Calculated properties

When the Cd₂ZnSe₃(010) surface (Imm2, #44) (18.9 Å thin film) is calculated with DFT-HSE06, the electron affinity is 4.21 eV.